Computed values

Formula & System & Method & Remark & Result \\
\hline
reaction NH3* → NH2* + H* on Ru(0001) precovered with 0.6 cymene per nm² & 1.59 nm² cell, cymene: p-cymene & harmonic transition-state theory on optB88-vdW//rev-vdW-DF2 & the same calculation in rev-vdW-DF2 missed its lab check on clean surfaces' barriers; any barrier to entering the layer is left out & log10 γ (reaction probability per gas-phase collision with the surface, no blocking by the layer, 300 °C) -3.9 \\
reaction Rh(cod)(Cp)* → Rh(cyclo[CCHCHCHCH])(cod)* + H* on Rh(111) precovered with 5.1 H per nm² & 1.57 nm² cell, cod: 1,5-cyclooctadiene & harmonic transition-state theory on rev-vdW-DF2 & this method missed its lab check on clean surfaces' barriers; the barrier may be too high, as the path starts above the reactants' lowest state; any barrier to entering the layer is left out; may be too fast, as any rise to the separated fragments isn't counted & log10 γ (reaction probability per gas-phase collision with the surface, no blocking by the layer, 300 °C) 0.0 \\
reaction SiCl2* → SiCl* + Cl* on Ni/Si-terminated NiSi(111) precovered with 3.5 Cl per nm² & lateral cell area: 1.16 nm² & harmonic transition-state theory on RPBE//rev-vdW-DF2 & the saddle has no imaginary mode on a rigid slab; the surface itself rearranges; the layer rearranges into a higher form than its reference, and a lower one may exist; any barrier to entering the layer is left out & log10 γ (reaction probability per gas-phase collision with the surface, no blocking by the layer, 300 °C) -1.8 \\
surface reaction HI_ad → H_ad + I_ad on Mo(110) in the presence of 10.7 preadsorbed O per nm² & lateral cell area: 1.12 nm² & harmonic transition-state theory on r²SCAN+rVV10//rev-vdW-DF2 & the same calculation in rev-vdW-DF2 missed its lab check on clean surfaces' barriers; the layer has a lower arrangement that the search missed; any barrier to entering the layer is left out; the saddle is mainly another motion than the bond's breaking & log10 γ (reaction probability per gas-phase collision with the surface, no blocking by the layer, 300 °C) 0.0 \\
the reaction Cu(hfac)2* → Cu(hfac)* + hfac* on Al-terminated θ-CuAl2(001) precovered with 0.5 hfac per nm² & 1.83 nm² cell, hfac: hexafluoroacetylacetonate & harmonic transition-state theory on rev-vdW-DF2 & this method missed its lab check on clean surfaces' barriers; the surface itself rearranges; no saddle was found on the path; may be too fast, as any rise to the separated fragments isn't counted & log10 γ (reaction probability per gas-phase collision with the surface, no blocking by the layer, 300 °C) 0.0 \\
the reaction HCHO* → CH2* + O* on Ir(111) precovered with 13.6 F per nm² & 1.03 nm² cell & harmonic transition-state theory on r²SCAN+rVV10//rev-vdW-DF2 & the same calculation in rev-vdW-DF2 missed its lab check on clean surfaces' barriers; the barrier may be too high, as the path starts above the reactants' lowest state; any barrier to entering the layer is left out & log10 γ (reaction probability per gas-phase collision with the surface, no blocking by the layer, 300 °C) -1.3 \\
the reaction SiH3N(CH3)2* → SiH2N(CH3)2* + H* on Ni-terminated δ-Ni2Si(100) (axes b < a < c) precovered with 1.3 iPr-amd per nm² & 1.57 nm² cell, iPr-amd: N,N'-diisopropylacetamidinate & harmonic transition-state theory on optB88-vdW//rev-vdW-DF2 & the same calculation in rev-vdW-DF2 missed its lab check on clean surfaces' barriers; the layer rearranges into a higher form than its reference, and a lower one may exist; may be too fast, as any rise to the separated fragments isn't counted & log10 γ (reaction probability per gas-phase collision with the surface, no blocking by the layer, 300 °C) 0.0 \\
decomposition of adsorbed SiBrI$_3$ to adsorbed SiI$_3$ and adsorbed Br on silicon-terminated TiSi(210) (indexed with b < c < a) & - & harmonic transition-state theory on r²SCAN+rVV10//rev-vdW-DF2 & the same calculation in rev-vdW-DF2 missed its lab check on barriers; it probably has a faster way to split; no saddle was found on the path & reactive sticking coefficient at 300 °C (log10) 0.0 \\
surface reaction Al(C$_2$H$_5$)$_3$(a) → Al(C$_2$H$_5$)$_2$(a) + C$_2$H$_5$(a) over Al-terminated TiAl(110) (γ phase) & - & harmonic transition-state theory on RPBE//rev-vdW-DF2 & it probably has a faster way to split; a reactant or product has no intact minimum & reactive sticking coefficient at 300 °C (log10) -7.8 \\
the reaction MoOCl4* → MoOCl3* + Cl* on Si-terminated tetragonal MoSi2(112) precovered with 19.4 Mo per nm² & 1.24 nm² cell & harmonic transition-state theory on r²SCAN+rVV10//rev-vdW-DF2 & the same calculation in rev-vdW-DF2 missed its lab check on clean surfaces' barriers; the saddle has no imaginary mode on a rigid slab; an earlier saddle may be higher; may be too fast, as any rise to the separated fragments isn't counted & reactive sticking coefficient at 300 °C (log10) 0.0 \\